Computed values

Task: estimate the binary-encounter-Bethe (BEB) theory on G0W0 levels//ωB97X-D3(BJ) result for gaseous IrHCl (name: chlorohydridoiridium) (remark: not checked against measurements).
Answer: electron-impact ionization rate coefficient (Maxwellian electrons, kT = 2 eV) 5.2e-16 m³/s, electron-impact ionization rate coefficient (Maxwellian electrons, kT = 3 eV) 3.7e-15 m³/s, electron-impact ionization rate coefficient (Maxwellian electrons, kT = 5 eV) 2.1e-14 m³/s and electron-impact ionization rate coefficient (Maxwellian electrons, kT = 10 eV) 9.3e-14 m³/s

Task: estimate the binary-encounter-Bethe (BEB) theory on G0W0 levels//ωB97X-D3(BJ) result for gaseous MgMe(OH) (name: hydroxo(methyl)magnesium) (remark: not checked against measurements).
Answer: electron-impact ionization rate coefficient (Maxwellian electrons, kT = 2 eV) 2.8e-16 m³/s, electron-impact ionization rate coefficient (Maxwellian electrons, kT = 3 eV) 2.2e-15 m³/s, electron-impact ionization rate coefficient (Maxwellian electrons, kT = 5 eV) 1.3e-14 m³/s and electron-impact ionization rate coefficient (Maxwellian electrons, kT = 10 eV) 6.5e-14 m³/s

Q: What does binary-encounter-Bethe (BEB) theory on G0W0 levels//ωB97X-D3(BJ) give for gaseous Rh(MeCp)(C2H4) (name: (ethylene)(methylcyclopentadienyl)rhodium) (remark: not checked against measurements)?
A: The electron-impact ionization rate coefficient (Maxwellian electrons, kT = 2 eV) is 2e-15 m³/s, the electron-impact ionization rate coefficient (Maxwellian electrons, kT = 3 eV) is 1.1e-14 m³/s, the electron-impact ionization rate coefficient (Maxwellian electrons, kT = 5 eV) is 5.4e-14 m³/s and the electron-impact ionization rate coefficient (Maxwellian electrons, kT = 10 eV) is 2.3e-13 m³/s.

Task: estimate the binary-encounter-Bethe (BEB) theory on G0W0 levels//ωB97X-D3(BJ) result for gaseous SiMeF (name: fluoro(methyl)silicon) (remark: not checked against measurements).
Answer: electron-impact ionization rate coefficient (Maxwellian electrons, kT = 2 eV) 2.5e-16 m³/s, electron-impact ionization rate coefficient (Maxwellian electrons, kT = 3 eV) 1.8e-15 m³/s, electron-impact ionization rate coefficient (Maxwellian electrons, kT = 5 eV) 1e-14 m³/s and electron-impact ionization rate coefficient (Maxwellian electrons, kT = 10 eV) 5.2e-14 m³/s

Q: What does binary-encounter-Bethe (BEB) theory on G0W0 levels//ωB97X-D3(BJ) give for gaseous Ga(OAc)3 (name: tris(acetato)gallium) (remark: not checked against measurements)?
A: The electron-impact ionization rate coefficient (Maxwellian electrons, kT = 2 eV) is 2.8e-16 m³/s, the electron-impact ionization rate coefficient (Maxwellian electrons, kT = 3 eV) is 2.9e-15 m³/s, the electron-impact ionization rate coefficient (Maxwellian electrons, kT = 5 eV) is 2.4e-14 m³/s and the electron-impact ionization rate coefficient (Maxwellian electrons, kT = 10 eV) is 1.5e-13 m³/s.

Task: estimate the binary-encounter-Bethe (BEB) theory on G0W0 levels//ωB97X-D3(BJ) result for gaseous CoCp(CO) (name: carbonyl(cyclopentadienyl)cobalt) (remark: not checked against measurements).
Answer: electron-impact ionization rate coefficient (Maxwellian electrons, kT = 2 eV) 8.1e-16 m³/s, electron-impact ionization rate coefficient (Maxwellian electrons, kT = 3 eV) 4.9e-15 m³/s, electron-impact ionization rate coefficient (Maxwellian electrons, kT = 5 eV) 2.6e-14 m³/s and electron-impact ionization rate coefficient (Maxwellian electrons, kT = 10 eV) 1.3e-13 m³/s

Q: What does binary-encounter-Bethe (BEB) theory on G0W0 levels//ωB97X-D3(BJ) give for gaseous SnFI (name: fluoroiodotin) (remark: not checked against measurements)?
A: The electron-impact ionization rate coefficient (Maxwellian electrons, kT = 2 eV) is 5.2e-16 m³/s, the electron-impact ionization rate coefficient (Maxwellian electrons, kT = 3 eV) is 3.7e-15 m³/s, the electron-impact ionization rate coefficient (Maxwellian electrons, kT = 5 eV) is 2.1e-14 m³/s and the electron-impact ionization rate coefficient (Maxwellian electrons, kT = 10 eV) is 9.1e-14 m³/s.

Task: estimate the binary-encounter-Bethe (BEB) theory on G0W0 levels//ωB97X-D3(BJ) result for gaseous HfH4 (name: hafnium tetrahydride) (remark: not checked against measurements).
Answer: electron-impact ionization rate coefficient (Maxwellian electrons, kT = 2 eV) 2.3e-16 m³/s, electron-impact ionization rate coefficient (Maxwellian electrons, kT = 3 eV) 2e-15 m³/s, electron-impact ionization rate coefficient (Maxwellian electrons, kT = 5 eV) 1.3e-14 m³/s and electron-impact ionization rate coefficient (Maxwellian electrons, kT = 10 eV) 5.9e-14 m³/s

Task: estimate the binary-encounter-Bethe (BEB) theory on G0W0 levels//ωB97X-D3(BJ) result for gaseous AlCl2(NEtMe) (name: dichloro(ethylmethylamido)aluminium) (remark: not checked against measurements).
Answer: electron-impact ionization rate coefficient (Maxwellian electrons, kT = 2 eV) 4.1e-16 m³/s, electron-impact ionization rate coefficient (Maxwellian electrons, kT = 3 eV) 3.7e-15 m³/s, electron-impact ionization rate coefficient (Maxwellian electrons, kT = 5 eV) 2.6e-14 m³/s and electron-impact ionization rate coefficient (Maxwellian electrons, kT = 10 eV) 1.4e-13 m³/s

Task: estimate the binary-encounter-Bethe (BEB) theory on G0W0 levels//ωB97X-D3(BJ) result for gaseous Co(CO)(NO)(PF3) (name: carbonyl(nitrosyl)(trifluorophosphine)cobalt) (remark: not checked against measurements; spin-contaminated).
Answer: electron-impact ionization rate coefficient (Maxwellian electrons, kT = 2 eV) 4.1e-16 m³/s, electron-impact ionization rate coefficient (Maxwellian electrons, kT = 3 eV) 2.7e-15 m³/s, electron-impact ionization rate coefficient (Maxwellian electrons, kT = 5 eV) 1.6e-14 m³/s and electron-impact ionization rate coefficient (Maxwellian electrons, kT = 10 eV) 8.7e-14 m³/s

Task: estimate the binary-encounter-Bethe (BEB) theory on Hartree-Fock orbitals with an ωB97M-V threshold result for gaseous Ti(CF3)4 (name: tetrakis(trifluoromethyl)titanium) (remark: not checked against measurements; its ionization threshold is unsure).
Answer: electron-impact ionization rate coefficient (Maxwellian electrons, kT = 2 eV) 4.6e-17 m³/s, electron-impact ionization rate coefficient (Maxwellian electrons, kT = 3 eV) 6.2e-16 m³/s, electron-impact ionization rate coefficient (Maxwellian electrons, kT = 5 eV) 6.9e-15 m³/s and electron-impact ionization rate coefficient (Maxwellian electrons, kT = 10 eV) 6.2e-14 m³/s

Task: estimate the binary-encounter-Bethe (BEB) theory on G0W0 levels//ωB97X-D3(BJ) result for gaseous LaCl2(OiPr) (name: dichloro(isopropoxo)lanthanum) (remark: not checked against measurements).
Answer: electron-impact ionization rate coefficient (Maxwellian electrons, kT = 2 eV) 5.7e-16 m³/s, electron-impact ionization rate coefficient (Maxwellian electrons, kT = 3 eV) 5e-15 m³/s, electron-impact ionization rate coefficient (Maxwellian electrons, kT = 5 eV) 3.3e-14 m³/s and electron-impact ionization rate coefficient (Maxwellian electrons, kT = 10 eV) 1.7e-13 m³/s

Task: estimate the binary-encounter-Bethe (BEB) theory on G0W0 levels//ωB97X-D3(BJ) result for gaseous Nb(O)HEt2 (name: diethylhydridooxoniobium) (remark: not checked against measurements).
Answer: electron-impact ionization rate coefficient (Maxwellian electrons, kT = 2 eV) 6e-16 m³/s, electron-impact ionization rate coefficient (Maxwellian electrons, kT = 3 eV) 4.6e-15 m³/s, electron-impact ionization rate coefficient (Maxwellian electrons, kT = 5 eV) 2.8e-14 m³/s and electron-impact ionization rate coefficient (Maxwellian electrons, kT = 10 eV) 1.4e-13 m³/s

Q: What does binary-encounter-Bethe (BEB) theory on G0W0 levels//ωB97X-D3(BJ) give for gaseous InH3(NHMe2) (name: (dimethylamine)trihydridoindium) (remark: not checked against measurements)?
A: The electron-impact ionization rate coefficient (Maxwellian electrons, kT = 2 eV) is 4.6e-16 m³/s, the electron-impact ionization rate coefficient (Maxwellian electrons, kT = 3 eV) is 3.5e-15 m³/s, the electron-impact ionization rate coefficient (Maxwellian electrons, kT = 5 eV) is 2.1e-14 m³/s and the electron-impact ionization rate coefficient (Maxwellian electrons, kT = 10 eV) is 1e-13 m³/s.

Task: estimate the binary-encounter-Bethe (BEB) theory on G0W0 levels//ωB97X-D3(BJ) result for gaseous PHBr (name: bromohydridophosphorus) (remark: not checked against measurements).
Answer: electron-impact ionization rate coefficient (Maxwellian electrons, kT = 2 eV) 3.4e-16 m³/s, electron-impact ionization rate coefficient (Maxwellian electrons, kT = 3 eV) 2.6e-15 m³/s, electron-impact ionization rate coefficient (Maxwellian electrons, kT = 5 eV) 1.5e-14 m³/s and electron-impact ionization rate coefficient (Maxwellian electrons, kT = 10 eV) 7.2e-14 m³/s

Q: What does binary-encounter-Bethe (BEB) theory on G0W0 levels//ωB97X-D3(BJ) give for gaseous TiF4(CO) (name: carbonyltetrafluorotitanium) (remark: not checked against measurements)?
A: The electron-impact ionization rate coefficient (Maxwellian electrons, kT = 2 eV) is 2.4e-17 m³/s, the electron-impact ionization rate coefficient (Maxwellian electrons, kT = 3 eV) is 4.4e-16 m³/s, the electron-impact ionization rate coefficient (Maxwellian electrons, kT = 5 eV) is 5.3e-15 m³/s and the electron-impact ionization rate coefficient (Maxwellian electrons, kT = 10 eV) is 4.3e-14 m³/s.

Task: estimate the binary-encounter-Bethe (BEB) theory on G0W0 levels//ωB97X-D3(BJ) result for gaseous Ru(allyl)2(CO)2 (name: bis(allyl)dicarbonylruthenium) (remark: not checked against measurements).
Answer: electron-impact ionization rate coefficient (Maxwellian electrons, kT = 2 eV) 1.1e-15 m³/s, electron-impact ionization rate coefficient (Maxwellian electrons, kT = 3 eV) 7.6e-15 m³/s, electron-impact ionization rate coefficient (Maxwellian electrons, kT = 5 eV) 4.3e-14 m³/s and electron-impact ionization rate coefficient (Maxwellian electrons, kT = 10 eV) 2.1e-13 m³/s

Task: estimate the binary-encounter-Bethe (BEB) theory on G0W0 levels//ωB97X-D3(BJ) result for gaseous RhCp(C2H4) (name: (cyclopentadienyl)(ethylene)rhodium) (remark: not checked against measurements).
Answer: electron-impact ionization rate coefficient (Maxwellian electrons, kT = 2 eV) 1.8e-15 m³/s, electron-impact ionization rate coefficient (Maxwellian electrons, kT = 3 eV) 1e-14 m³/s, electron-impact ionization rate coefficient (Maxwellian electrons, kT = 5 eV) 4.9e-14 m³/s and electron-impact ionization rate coefficient (Maxwellian electrons, kT = 10 eV) 2.1e-13 m³/s

Q: What does binary-encounter-Bethe (BEB) theory on G0W0 levels//ωB97X-D3(BJ) give for gaseous Ru(cod)(CO)2 (name: dicarbonyl(1,5-cyclooctadiene)ruthenium) (remark: not checked against measurements)?
A: The electron-impact ionization rate coefficient (Maxwellian electrons, kT = 2 eV) is 1.8e-15 m³/s, the electron-impact ionization rate coefficient (Maxwellian electrons, kT = 3 eV) is 1.1e-14 m³/s, the electron-impact ionization rate coefficient (Maxwellian electrons, kT = 5 eV) is 5.6e-14 m³/s and the electron-impact ionization rate coefficient (Maxwellian electrons, kT = 10 eV) is 2.6e-13 m³/s.

Task: estimate the binary-encounter-Bethe (BEB) theory on G0W0 levels//ωB97X-D3(BJ) result for gaseous Pt(MeCp)Me (name: methyl(methylcyclopentadienyl)platinum) (remark: not checked against measurements; a ground state's spin is unsure).
Answer: electron-impact ionization rate coefficient (Maxwellian electrons, kT = 2 eV) 1.6e-15 m³/s, electron-impact ionization rate coefficient (Maxwellian electrons, kT = 3 eV) 9.4e-15 m³/s, electron-impact ionization rate coefficient (Maxwellian electrons, kT = 5 eV) 4.8e-14 m³/s and electron-impact ionization rate coefficient (Maxwellian electrons, kT = 10 eV) 2.1e-13 m³/s

Q: What does binary-encounter-Bethe (BEB) theory on G0W0 levels//ωB97X-D3(BJ) give for gaseous V(OH) (name: hydroxovanadium) (remark: not checked against measurements)?
A: The electron-impact ionization rate coefficient (Maxwellian electrons, kT = 2 eV) is 8.5e-16 m³/s, the electron-impact ionization rate coefficient (Maxwellian electrons, kT = 3 eV) is 4.1e-15 m³/s, the electron-impact ionization rate coefficient (Maxwellian electrons, kT = 5 eV) is 1.7e-14 m³/s and the electron-impact ionization rate coefficient (Maxwellian electrons, kT = 10 eV) is 6.4e-14 m³/s.

Task: estimate the binary-encounter-Bethe (BEB) theory on G0W0 levels//ωB97X-D3(BJ) result for gaseous GaCl2(NH2) (name: amidodichlorogallium) (remark: not checked against measurements).
Answer: electron-impact ionization rate coefficient (Maxwellian electrons, kT = 2 eV) 2.2e-16 m³/s, electron-impact ionization rate coefficient (Maxwellian electrons, kT = 3 eV) 2.1e-15 m³/s, electron-impact ionization rate coefficient (Maxwellian electrons, kT = 5 eV) 1.5e-14 m³/s and electron-impact ionization rate coefficient (Maxwellian electrons, kT = 10 eV) 8.2e-14 m³/s

Task: estimate the binary-encounter-Bethe (BEB) theory on G0W0 levels//ωB97X-D3(BJ) result for gaseous OsF4 (name: osmium tetrafluoride) (remark: not checked against measurements; a ground state's spin is unsure).
Answer: electron-impact ionization rate coefficient (Maxwellian electrons, kT = 2 eV) 4.3e-17 m³/s, electron-impact ionization rate coefficient (Maxwellian electrons, kT = 3 eV) 6e-16 m³/s, electron-impact ionization rate coefficient (Maxwellian electrons, kT = 5 eV) 6e-15 m³/s and electron-impact ionization rate coefficient (Maxwellian electrons, kT = 10 eV) 4.4e-14 m³/s

Task: estimate the binary-encounter-Bethe (BEB) theory on G0W0 levels//ωB97X-D3(BJ) result for gaseous AlCl3(OH2) (name: aquatrichloroaluminium) (remark: not checked against measurements).
Answer: electron-impact ionization rate coefficient (Maxwellian electrons, kT = 2 eV) 2.7e-16 m³/s, electron-impact ionization rate coefficient (Maxwellian electrons, kT = 3 eV) 2.7e-15 m³/s, electron-impact ionization rate coefficient (Maxwellian electrons, kT = 5 eV) 2e-14 m³/s and electron-impact ionization rate coefficient (Maxwellian electrons, kT = 10 eV) 1.1e-13 m³/s